Computed values

formula  symmetry  system  method  electron injection barrier from InP at the most stable face (HSE06) [eV]  hybrid-functional (HSE06) hole barrier ΔEv from InP for the most stable surface [eV]  minimum band offset relative to InP (HSE06) [eV]
monoclinic KNa3Sr2Te2I4 (10-1) surface  C2/m  against: InP  band alignment (HSE06, as a correction to r2SCAN+rVV10)  2.84  -0.66  -0.66
trigonal LiLu2AgO4 (0001) surface  P-3m1  against: InP  band alignment (HSE06, as a correction to r2SCAN+rVV10)  3.45  -0.77  -0.77
Li5AlTe4  Pmmn  (110) surface, against: InP  band alignment (HSE06, as a correction to r2SCAN+rVV10)  0.81  0.84  0.81
LiBaTeI  P-3m1  (0001) surface, against: InP  band alignment (HSE06, as a correction to r2SCAN+rVV10)  0.86  1.09  0.86